Experiment gives SiO2 (amorphous, glass) a formation enthalpy of -903.49 kJ/mol. GGA-PBE predicts that SiO2 (Imm2) has a formation energy of -2.73 eV atom⁻¹.

r2SCAN meta-GGA predicts that V2FePt3 (C2/m) has a formation energy of -0.56 eV atom⁻¹.